Compound; Space group; Theory; Theoretical density [g/cm^3]; E_compound − E_competing phases [meV/atom]
P2O2F4; Cm; r²SCAN+D4; 2.32; 49